Computed values

At the DFT (PBEsol) level, trigonal Ba3GeSn2O9 [P-3m1] shows a Voigt–Reuss–Hill shear modulus of 101.9 GPa, an E_Hill of 250.8 GPa, a C11 of 295.7 GPa, a C12 of 88.96 GPa and a C13 of 81.97 GPa.

At the rVV10 level, rhombohedral Ta2CSe2 [R-3m] shows a C33 of 61.46 GPa, a C44 of 9.83 GPa and a ν_H of 0.272.

According to DFT (PBEsol), tetragonal RuLaBN [P4/nmm] has a bulk elastic modulus of 186 GPa.

According to vdW-DF-C09, rhombohedral Al2B3P4As [R3m] has a directionally averaged hole effective mass (harmonic mean) of 0.395 mₑ.